Calculated properties

At the transition-state theory on HSE06-D3(BJ)//r2SCAN+rVV10 level, the reaction O-H* + Hf(NEtMe)4 → O-Hf(NEtMe)3* + HNEtMe (Hf(NEtMe)4 = tetrakis(ethylmethylamido)hafnium) on α-cristobalite SiO2(101) with 4.9 single silanols per nm² (1.63 nm² cell, gas at 10 Pa) (remark: r2SCAN+rVV10 missed its lab check on sticking probabilities; an upper limit; no saddle was found) shows a log10 of the reaction probability per collision (250 °C) of 0.0.